Within r2SCAN, an O atom (bonded to 1 In, 1 Ga and 1 Zn; to 2 In, 1 Ga and 1 Zn without the defect; 2.61 Å from the defect) at an O vacancy (charge 0; the missing O was bonded to 1 In, 1 Ga and 1 Zn; nearest metals In at 1.6 Å, Ga at 1.6 Å, Zn at 2.7 Å, Zn at 3.1 Å and Ga at 3.4 Å) in a-InGaZnO4 (remark: not checked against measurements; a learned potential made the glass; with the core hole its sign may differ) is found to have an initial-state O 1s core-level shift (CLS) from the mean O binding energy in the defect-free film of -0.52 eV and a defect-induced initial-state shift in the O 1s binding energy of the same atom of -0.58 eV.